Formula & Case & Functional & Intrinsic atomic orbital partial charge on platinum [e] & Intrinsic atomic orbital charge on the oxalate ligand [e] & Average IAO charge per hydroxide ligand [e] & Average intrinsic atomic orbital (IAO) charge per coordinated water molecule [e] & Partial charge on the most positive H atom from intrinsic atomic orbital analysis [e] \\
\hline
[Pt(C2O4)(OH)2(H2O)2](aq) & octahedral, singlet, ligand bound by 2 carboxyl O; ligand, in any protonation state: oxalate & ωB97M-V/SMD//B3LYP-D4 with no outer waters & 1.74 & -1.26 & -0.47 & 0.23 & 0.457 \\